Q: What does transition-state theory on ωB97M-V//r2SCAN+rVV10 give for the reaction O-H* + HfCp(NMe2)3 → O-Hf(C5H5)(NMe2)2* + HNMe2 (HfCp(NMe2)3 = (cyclopentadienyl)tris(dimethylamido)hafnium) at a full inhibitor layer of trimethoxy(phenyl)silane (bound by SiPh(OMe)3 + H* → SiC8H11O2* + CH4O; 2.1 per nm²) on amorphous SiO2 surface with an OH density of 4.1 nm⁻² (1.45 nm² supercell, gas pressure 10 Pa) (remark: not checked against measurements; an unconfirmed saddle; one patch of a glass that a learned potential made; the slab has a lower form; with estimated vibrations)?
A: The log10 of the site-normalised net rate (s⁻¹) at 150 °C, parallel reactions not considered is -5.9, the log10 of the site-normalised net rate (s⁻¹) at 250 °C, parallel reactions not considered is -6.0 and the log10 of the site-normalised net rate (s⁻¹) at 350 °C, parallel reactions not considered is -6.1.